{"formula": "near-interfacial In vacancy in the Al2O3/In0.5Ga0.5As(001) heterostructure (As-terminated substrate)", "case": "2.3 Å into the In0.5Ga0.5As from interface 2, the lower As-terminated (001) face of In0.5Ga0.5As against Al2O3, at a site bonded to 4 As", "xc": "TASK", "remark": "one site in one model; a metastable level in HSE06; the defect moves or rebonds away from this site; the same calculation in HSE06 missed its lab check", "+1/0 CTL relative to the In0.5Ga0.5As VBM [eV]": 0.70}